Relaxed structures from a DFT study of the ligand transfer F* + Zn(CH3)2 → CH3* + ZnF(CH3), which hands CH3 to a top Al atom (originally bonded to 4 F and 2 O) on amorphous AlOF

They can include metastable forms and reference structures, such as a clean host or a free molecule. Learned potentials proposed many of the starting structures, and made any amorphous part.

A slab (Al36C2F36H6O36Zn), relaxed in r2SCAN+rVV10 with the first 50 atoms held:
117
Lattice="11.8 0 0 0 11.8 0 0 0 27.5" pbc="T T F"
F 10.697 7.894 6
F 9.956 0.698 6.312
F 0.081 10.541 6.388
F 7.578 2.884 6.626
F 10.168 3.12 6.922
Al 11.182 9.065 7.038
F 0.736 4.896 7.112
F 4.406 11.67 7.09
F 0.494 1.266 7.216
F 5.581 4.692 7.21
Al 8.903 1.732 7.39
Al 10.992 11.716 7.613
F 3.149 5.864 7.743
O 7.801 0.434 7.751
O 10.007 10.14 7.834
Al 11.315 3.894 7.93
F 7.989 8.231 7.868
F 2.638 10.022 7.952
Al 6.657 3.512 8.078
O 0.449 8.503 8.326
O 5.63 2.116 8.474
Al 1.987 4.706 8.517
Al 3.735 11.307 8.586
O 10.121 1.186 8.706
Al 4.669 5.369 8.722
Al 6.506 0.613 8.793
F 8.25 3.054 8.789
O 0.904 3.211 8.783
F 10.396 4.955 8.819
Al 1.187 1.349 8.881
O 0.516 11.398 8.9
O 2.969 1.115 9.017
O 3.532 3.892 8.958
O 5.281 7.063 9.12
Al 8.951 9.459 9.069
Al 6.886 7.761 9.151
Al 1.305 9.852 9.228
F 1.041 6.029 9.378
O 5.343 11.234 9.398
Al 4.187 2.355 9.492
O 6.14 4.533 9.494
Al 11.675 7.544 9.806
O 9.956 8.141 9.762
O 7.263 9.385 9.835
O 7.86 6.577 10.014
F 2.766 10.49 10.148
Al 9.255 0.782 10.188
F 3.42 5.972 10.242
F 9.342 10.8 10.253
O 7.462 0.971 10.381
F 0.754 1.461 10.577
O 0.721 8.905 10.715
Al 5.918 10.284 10.81
Al 6.989 5.262 10.901
Al 4.43 7.228 10.882
O 4.868 8.911 10.982
O 4.988 2.059 11.058
Al 9.276 7.053 11.054
O 10.99 6.369 11.153
Al 6.725 2.134 11.528
F 2.416 3.485 11.498
O 10.01 1.188 11.671
O 5.569 6.073 11.681
F 11.794 3.472 11.765
O 7.488 3.707 11.755
F 2.739 1.146 11.987
O 4.71 11.147 11.994
Al 1.192 2.123 12.114
Al 11.617 5.155 12.241
O 3.205 7.777 12.205
O 8.226 5.978 12.298
Al 3.727 9.596 12.262
O 9.191 8.212 12.422
Al 0.597 9.387 12.397
F 6.901 9.873 12.394
Al 4.501 1.058 12.55
O 2.105 10.216 12.848
O 1.397 5.415 12.951
O 10.96 10.272 12.979
Al 10.58 0.33 13.055
O 0.56 0.765 13.087
O 6.331 1.271 13.055
Al 2.821 4.161 13.112
F 10.24 4.69 13.204
F 0.676 7.877 13.236
F 4.096 2.917 13.326
Al 8.287 4.482 13.295
Al 9.259 9.746 13.311
Al 5.408 6.01 13.421
Al 2.349 6.871 13.467
O 8.845 11.468 13.557
F 1.648 2.961 13.717
O 3.747 5.55 13.679
Al 8.167 7.283 13.651
F 4.647 9.333 13.849
F 6.5 4.764 13.949
O 6.342 7.431 13.88
Al 1.884 11.652 13.871
Al 6.412 9.225 14.029
F 3.535 0.487 14.086
Al 7.391 0.457 14.194
F 8.474 3.075 14.197
H 10.187 1.856 14.317
O 8.161 8.938 14.483
F 8.635 5.943 14.675
F 6.394 10.864 14.721
F 2.469 7.486 15.006
C 10.579 1.384 15.233
H 10.355 0.326 15.384
H 11.636 1.578 15.357
F 1.389 11.255 15.392
F 7.607 1.116 15.71
Zn 9.381 2.404 16.424
H 7.948 4.313 17.17
C 8.552 3.571 17.697
H 9.27 4.102 18.322
H 7.887 3.002 18.35

A slab (Al36C2F36H6O36Zn), relaxed in r2SCAN+rVV10 with the first 50 atoms held:
117
Lattice="11.8 0 0 0 11.8 0 0 0 27.5" pbc="T T F"
F 10.697 7.894 6
F 9.956 0.698 6.312
F 0.081 10.541 6.388
F 7.578 2.884 6.626
F 10.168 3.12 6.922
Al 11.182 9.065 7.038
F 0.736 4.896 7.112
F 4.406 11.67 7.09
F 0.494 1.266 7.216
F 5.581 4.692 7.21
Al 8.903 1.732 7.39
Al 10.992 11.716 7.613
F 3.149 5.864 7.743
O 7.801 0.434 7.751
O 10.007 10.14 7.834
Al 11.315 3.894 7.93
F 7.989 8.231 7.868
F 2.638 10.022 7.952
Al 6.657 3.512 8.078
O 0.449 8.503 8.326
O 5.63 2.116 8.474
Al 1.987 4.706 8.517
Al 3.735 11.307 8.586
O 10.121 1.186 8.706
Al 4.669 5.369 8.722
Al 6.506 0.613 8.793
F 8.25 3.054 8.789
O 0.904 3.211 8.783
F 10.396 4.955 8.819
Al 1.187 1.349 8.881
O 0.516 11.398 8.9
O 2.969 1.115 9.017
O 3.532 3.892 8.958
O 5.281 7.063 9.12
Al 8.951 9.459 9.069
Al 6.886 7.761 9.151
Al 1.305 9.852 9.228
F 1.041 6.029 9.378
O 5.343 11.234 9.398
Al 4.187 2.355 9.492
O 6.14 4.533 9.494
Al 11.675 7.544 9.806
O 9.956 8.141 9.762
O 7.263 9.385 9.835
O 7.86 6.577 10.014
F 2.766 10.49 10.148
Al 9.255 0.782 10.188
F 3.42 5.972 10.242
F 9.342 10.8 10.253
O 7.462 0.971 10.381
F 0.754 1.461 10.577
O 0.721 8.905 10.715
Al 5.918 10.284 10.81
Al 6.989 5.262 10.901
Al 4.43 7.228 10.882
O 4.869 8.911 10.982
O 4.989 2.06 11.058
Al 9.276 7.053 11.054
O 10.99 6.369 11.153
Al 6.725 2.134 11.528
F 2.416 3.485 11.498
O 10.011 1.188 11.671
O 5.568 6.072 11.68
F 11.794 3.471 11.766
O 7.488 3.707 11.756
F 2.739 1.146 11.986
O 4.71 11.146 11.995
Al 1.192 2.123 12.114
Al 11.617 5.155 12.241
O 3.206 7.776 12.206
O 8.225 5.979 12.298
Al 3.728 9.595 12.263
O 9.191 8.211 12.423
Al 0.597 9.387 12.397
F 6.902 9.873 12.394
Al 4.501 1.058 12.55
O 2.105 10.216 12.848
O 1.397 5.415 12.951
O 10.96 10.271 12.978
Al 10.58 0.33 13.055
O 0.56 0.764 13.087
O 6.331 1.271 13.055
Al 2.821 4.16 13.112
F 10.239 4.689 13.204
F 0.677 7.876 13.235
F 4.097 2.916 13.326
Al 8.286 4.484 13.297
Al 9.26 9.745 13.312
Al 5.407 6.011 13.421
Al 2.349 6.87 13.467
O 8.846 11.468 13.558
F 1.648 2.961 13.717
O 3.747 5.55 13.679
Al 8.167 7.283 13.652
F 4.647 9.334 13.849
F 6.498 4.765 13.949
O 6.342 7.432 13.88
Al 1.884 11.651 13.871
Al 6.412 9.226 14.029
F 3.534 0.487 14.086
Al 7.391 0.457 14.194
F 8.473 3.078 14.201
H 10.191 1.857 14.306
O 8.161 8.938 14.484
F 8.634 5.942 14.676
F 6.395 10.864 14.723
F 2.469 7.484 15.007
C 10.58 1.391 15.227
H 10.359 0.332 15.382
H 11.636 1.589 15.352
F 1.388 11.252 15.391
F 7.608 1.118 15.71
Zn 9.377 2.417 16.408
H 7.634 3.988 17.255
C 8.56 3.594 17.679
H 9.202 4.436 17.941
H 8.307 3.063 18.599

A slab (Al36C2F36H6O36Zn), relaxed in r2SCAN+rVV10 with the first 50 atoms held:
117
Lattice="11.8 0 0 0 11.8 0 0 0 27.5" pbc="T T F"
F 10.697 7.894 6
F 9.956 0.698 6.312
F 0.081 10.541 6.388
F 7.578 2.884 6.626
F 10.168 3.12 6.922
Al 11.182 9.065 7.038
F 0.736 4.896 7.112
F 4.406 11.67 7.09
F 0.494 1.266 7.216
F 5.581 4.692 7.21
Al 8.903 1.732 7.39
Al 10.992 11.716 7.613
F 3.149 5.864 7.743
O 7.801 0.434 7.751
O 10.007 10.14 7.834
Al 11.315 3.894 7.93
F 7.989 8.231 7.868
F 2.638 10.022 7.952
Al 6.657 3.512 8.078
O 0.449 8.503 8.326
O 5.63 2.116 8.474
Al 1.987 4.706 8.517
Al 3.735 11.307 8.586
O 10.121 1.186 8.706
Al 4.669 5.369 8.722
Al 6.506 0.613 8.793
F 8.25 3.054 8.789
O 0.904 3.211 8.783
F 10.396 4.955 8.819
Al 1.187 1.349 8.881
O 0.516 11.398 8.9
O 2.969 1.115 9.017
O 3.532 3.892 8.958
O 5.281 7.063 9.12
Al 8.951 9.459 9.069
Al 6.886 7.761 9.151
Al 1.305 9.852 9.228
F 1.041 6.029 9.378
O 5.343 11.234 9.398
Al 4.187 2.355 9.492
O 6.14 4.533 9.494
Al 11.675 7.544 9.806
O 9.956 8.141 9.762
O 7.263 9.385 9.835
O 7.86 6.577 10.014
F 2.766 10.49 10.148
Al 9.255 0.782 10.188
F 3.42 5.972 10.242
F 9.342 10.8 10.253
O 7.462 0.971 10.381
F 0.787 1.449 10.589
O 0.724 8.907 10.716
Al 5.923 10.281 10.809
Al 6.995 5.259 10.901
Al 4.436 7.224 10.886
O 4.872 8.907 10.981
O 4.969 2.047 11.07
Al 9.276 7.051 11.055
O 10.997 6.381 11.151
Al 6.724 2.133 11.525
F 2.413 3.437 11.517
O 10.019 1.199 11.659
F 11.778 3.502 11.733
O 7.484 3.704 11.734
O 5.574 6.067 11.685
O 4.714 11.142 11.986
F 2.687 1.091 12.136
Al 1.134 2.154 12.125
Al 11.628 5.182 12.245
O 3.208 7.781 12.207
O 8.244 5.956 12.3
Al 3.736 9.592 12.265
O 9.187 8.206 12.425
Al 0.603 9.394 12.399
F 6.914 9.862 12.387
Al 4.547 1.041 12.581
O 2.109 10.236 12.845
O 1.419 5.42 12.935
Al 10.544 0.315 13.037
O 10.954 10.269 12.965
O 0.501 0.807 13.115
O 6.35 1.274 13.051
Al 2.827 4.157 13.125
F 10.281 4.727 13.234
F 0.69 7.885 13.24
F 4.084 2.911 13.35
Al 8.309 4.439 13.29
Al 9.249 9.744 13.313
Al 5.429 5.991 13.428
Al 2.368 6.87 13.47
O 8.853 11.479 13.567
F 1.611 2.987 13.726
O 3.761 5.546 13.683
Al 8.175 7.265 13.657
F 4.658 9.328 13.845
Al 1.962 11.75 13.763
F 6.519 4.732 13.946
O 6.352 7.422 13.882
Al 6.426 9.228 14.031
F 3.655 0.461 14.115
F 8.572 2.975 14.07
Al 7.418 0.512 14.236
O 8.171 8.927 14.49
H 10.507 1.843 14.556
F 8.633 5.922 14.682
F 6.42 10.869 14.696
F 2.473 7.479 15.012
H 10.934 0.135 15.174
F 1.508 11.472 15.349
C 10.684 1.177 15.416
F 7.52 1.154 15.748
H 9.762 1.182 15.992
Zn 0.533 1.789 16.241
H 2.944 2.49 16.278
C 2.118 2.556 16.992
H 1.985 3.605 17.26
H 2.426 2.015 17.889

A slab (Al36C2F36H6O36Zn), relaxed in r2SCAN+rVV10 with the first 50 atoms held:
117
Lattice="11.8 0 0 0 11.8 0 0 0 27.5" pbc="T T F"
F 10.697 7.894 6
F 9.956 0.698 6.312
F 0.081 10.541 6.388
F 7.578 2.884 6.626
F 10.168 3.12 6.922
Al 11.182 9.065 7.038
F 0.736 4.896 7.112
F 4.406 11.67 7.09
F 0.494 1.266 7.216
F 5.581 4.692 7.21
Al 8.903 1.732 7.39
Al 10.992 11.716 7.613
F 3.149 5.864 7.743
O 7.801 0.434 7.751
O 10.007 10.14 7.834
Al 11.315 3.894 7.93
F 7.989 8.231 7.868
F 2.638 10.022 7.952
Al 6.657 3.512 8.078
O 0.449 8.503 8.326
O 5.63 2.116 8.474
Al 1.987 4.706 8.517
Al 3.735 11.307 8.586
O 10.121 1.186 8.706
Al 4.669 5.369 8.722
Al 6.506 0.613 8.793
F 8.25 3.054 8.789
O 0.904 3.211 8.783
F 10.396 4.955 8.819
Al 1.187 1.349 8.881
O 0.516 11.398 8.9
O 2.969 1.115 9.017
O 3.532 3.892 8.958
O 5.281 7.063 9.12
Al 8.951 9.459 9.069
Al 6.886 7.761 9.151
Al 1.305 9.852 9.228
F 1.041 6.029 9.378
O 5.343 11.234 9.398
Al 4.187 2.355 9.492
O 6.14 4.533 9.494
Al 11.675 7.544 9.806
O 9.956 8.141 9.762
O 7.263 9.385 9.835
O 7.86 6.577 10.014
F 2.766 10.49 10.148
Al 9.255 0.782 10.188
F 3.42 5.972 10.242
F 9.342 10.8 10.253
O 7.462 0.971 10.381
F 0.736 1.54 10.627
O 0.798 8.856 10.693
Al 5.928 10.288 10.81
Al 6.984 5.263 10.877
Al 4.446 7.23 10.889
O 4.866 8.922 10.958
O 4.934 2.01 11.077
O 11.01 6.397 11.134
Al 9.296 7.082 11.095
Al 6.671 2.068 11.506
F 2.356 3.396 11.519
O 9.97 1.232 11.655
O 7.369 3.664 11.723
O 5.587 6.05 11.687
O 4.695 11.163 11.981
F 11.652 3.643 12.051
F 2.6 1.089 12.218
Al 1.047 2.224 12.21
O 3.303 7.779 12.263
Al 3.752 9.615 12.27
Al 11.764 5.407 12.35
O 8.302 5.887 12.408
Al 0.686 9.356 12.364
F 6.873 9.946 12.369
O 9.19 8.207 12.475
Al 4.515 1.027 12.622
O 1.633 5.457 12.8
O 2.132 10.261 12.821
O 11.04 10.258 12.755
Al 10.581 0.192 12.862
O 6.414 1.226 13.047
Al 2.894 4.15 13.096
O 0.401 0.881 13.215
Al 8.127 4.304 13.22
F 0.809 7.847 13.204
F 4.143 2.882 13.312
Al 5.455 6.012 13.434
Al 2.481 6.857 13.511
Al 9.546 9.59 13.645
Al 8.167 7.332 13.688
O 9.071 11.424 13.737
F 1.679 3.036 13.778
O 3.842 5.502 13.759
F 10.925 5.753 13.77
O 6.342 7.446 13.842
Al 1.904 11.759 13.79
H 9.456 2.277 13.949
F 4.652 9.372 13.862
F 6.551 4.753 14.032
Al 6.414 9.271 13.994
Al 7.507 0.396 14.208
F 3.63 0.458 14.15
C 9.304 3.283 14.341
H 10.287 3.738 14.441
O 8.074 8.994 14.495
F 6.405 10.908 14.716
F 10.583 8.715 14.803
F 8.809 6.421 14.996
F 2.481 7.41 15.076
H 8.882 3.176 15.34
F 1.417 11.323 15.307
F 7.643 1.27 15.598
Zn 10.766 6.934 15.632
H 0.034 5.022 16.83
C 11.709 6.081 17.061
H 0.89 6.539 17.172
H 11.163 6.17 17.999

A slab (Al36C2F36H6O36Zn), relaxed in r2SCAN+rVV10 with the first 50 atoms held:
117
Lattice="11.8 0 0 0 11.8 0 0 0 27.5" pbc="T T F"
F 10.697 7.894 6
F 9.956 0.698 6.312
F 0.081 10.541 6.388
F 7.578 2.884 6.626
F 10.168 3.12 6.922
Al 11.182 9.065 7.038
F 0.736 4.896 7.112
F 4.406 11.67 7.09
F 0.494 1.266 7.216
F 5.581 4.692 7.21
Al 8.903 1.732 7.39
Al 10.992 11.716 7.613
F 3.149 5.864 7.743
O 7.801 0.434 7.751
O 10.007 10.14 7.834
Al 11.315 3.894 7.93
F 7.989 8.231 7.868
F 2.638 10.022 7.952
Al 6.657 3.512 8.078
O 0.449 8.503 8.326
O 5.63 2.116 8.474
Al 1.987 4.706 8.517
Al 3.735 11.307 8.586
O 10.121 1.186 8.706
Al 4.669 5.369 8.722
Al 6.506 0.613 8.793
F 8.25 3.054 8.789
O 0.904 3.211 8.783
F 10.396 4.955 8.819
Al 1.187 1.349 8.881
O 0.516 11.398 8.9
O 2.969 1.115 9.017
O 3.532 3.892 8.958
O 5.281 7.063 9.12
Al 8.951 9.459 9.069
Al 6.886 7.761 9.151
Al 1.305 9.852 9.228
F 1.041 6.029 9.378
O 5.343 11.234 9.398
Al 4.187 2.355 9.492
O 6.14 4.533 9.494
Al 11.675 7.544 9.806
O 9.956 8.141 9.762
O 7.263 9.385 9.835
O 7.86 6.577 10.014
F 2.766 10.49 10.148
Al 9.255 0.782 10.188
F 3.42 5.972 10.242
F 9.342 10.8 10.253
O 7.462 0.971 10.381
F 0.745 1.532 10.624
O 0.802 8.855 10.69
Al 5.932 10.288 10.811
Al 6.981 5.261 10.876
Al 4.439 7.232 10.887
O 4.878 8.92 10.969
O 4.935 2.009 11.076
O 11.013 6.408 11.136
Al 9.304 7.079 11.093
Al 6.671 2.069 11.507
F 2.359 3.415 11.522
O 9.97 1.247 11.649
O 7.371 3.663 11.718
O 5.584 6.053 11.682
F 11.665 3.629 12.014
O 4.711 11.16 11.988
F 2.608 1.096 12.209
Al 1.049 2.232 12.203
O 3.275 7.787 12.239
Al 3.745 9.616 12.263
Al 11.722 5.396 12.379
O 8.3 5.875 12.401
Al 0.691 9.358 12.36
F 6.899 9.916 12.386
O 9.171 8.212 12.495
Al 4.506 1.035 12.619
O 11.036 10.268 12.701
Al 10.585 0.205 12.845
O 1.594 5.467 12.844
O 2.132 10.272 12.819
O 6.408 1.233 13.053
Al 2.874 4.165 13.104
O 0.404 0.881 13.207
Al 8.137 4.287 13.222
F 0.785 7.87 13.232
F 4.133 2.893 13.311
Al 5.446 6.013 13.427
Al 2.457 6.881 13.512
Al 9.558 9.623 13.598
O 3.831 5.516 13.746
F 10.752 5.612 13.705
Al 8.182 7.263 13.664
O 9.047 11.42 13.696
F 1.675 3.028 13.776
O 6.357 7.45 13.811
Al 1.902 11.764 13.795
F 4.645 9.359 13.856
H 9.335 2.184 13.97
F 6.547 4.76 14.02
Al 6.398 9.25 13.981
F 3.629 0.461 14.148
Al 7.495 0.397 14.202
C 9.241 3.201 14.354
H 10.246 3.609 14.43
O 8.082 8.971 14.565
F 6.414 10.878 14.705
F 2.589 7.5 15.043
F 10.494 9.043 14.955
F 8.674 6.465 15.079
F 1.417 11.34 15.314
H 8.829 3.131 15.36
F 7.628 1.184 15.642
Zn 9.032 8.413 16.265
C 9.06 8.224 18.163
H 9.18 7.17 18.415
H 8.14 8.59 18.616
H 9.901 8.783 18.574
